Simulation summary

## amorphous Al₂O₃ with a surface fluorine density of 7.2 nm⁻², F atom (bonded to 2 Al of the surface) of reacted NF3 (split into NO (with O from the slab, with no bond to the surface) and 3 × F (on Al)), coverage 0.90 × 10¹⁴ cm⁻²
r2SCAN on r2SCAN+rVV10 geometries results
remark: one small patch, and a learned potential made the glass; the surface is metastable, as it has a lower form; other products may be lower
Bader charge of F (ground state): -0.90 e
Bader charge of F (with the core hole, counting its charge): -0.08 e
adsorbate's gain of Bader electrons with the core hole (which overstates the charge transfer): 0.18